First-principles data

InGa3Sb2As2 in No. 160, at 8 gigapascals; PBEsol; bulk elastic modulus 91 GPa
Sr2CuFeO3Se in No. 129; PET-OMat-S (machine-learned potential); bulk elastic modulus 85 GPa
ilmenite-type ZnSnO3 in R-3; PET-MAD-S 1.6 (machine-learned potential); bulk elastic modulus 170 GPa
Na4IrS4 in No. 12; r2SCAN (remark: not the ground state); bulk elastic modulus 30 GPa
HfPd2 in I4/mmm; PET-OMat-S (machine-learned potential); bulk elastic modulus 153 GPa
Mg6SnO8 in No. 225; r2SCAN; bulk elastic modulus 142 GPa
YAgSi in No. 194; r2SCAN; bulk elastic modulus 92 GPa
Co3AgCu2 in No. 156; EAM (force field); bulk elastic modulus 140 GPa
Ga2PSb in P3m1; r2SCAN; bulk elastic modulus 65 GPa
CsScSSe in R3m; r2SCAN; bulk elastic modulus 46 GPa
HfZrPtS6 in No. 8; r2SCAN+rVV10; bulk elastic modulus 37 GPa
KPbTa2O6 in No. 225; PBEsol; bulk elastic modulus 206 GPa
Mo2Ru3IrCo2 in Pmm2; SevenNet-0 (machine-learned potential); bulk elastic modulus 244 GPa
C18H12Br4 in No. 2; PET-MAD-S 1.6+D3(BJ) (machine-learned potential); bulk elastic modulus 10 GPa
HfZr3Pb2As2 in No. 156, at the lattice parameters of HfZr3Sb2As2; SevenNet-0 (machine-learned potential); bulk elastic modulus 114 GPa
PuRu3B2 in No. 191; PBEsol; bulk elastic modulus 249 GPa